DFT results

| crystal | case | functional | remark | NQCC C_Q for ¹⁷O [MHz] |
|---|---|---|---|---|
| amorphous InGaZnO4 of low density (4.75 g/cm³) | O atom (bonded to 1 In, 1 Ga and 2 Zn; 2.70 Å from the defect) at an O vacancy (charge 0; the missing O was bonded to 1 In, 1 Ga and 2 Zn; nearest metals Zn at 2.1 Å, Ga at 2.2 Å, In at 2.3 Å, Zn at 2.4 Å and Zn at 3.0 Å) | LAK on r2SCAN geometries | such values missed their lab check; a learned potential made the glass | 2.09 |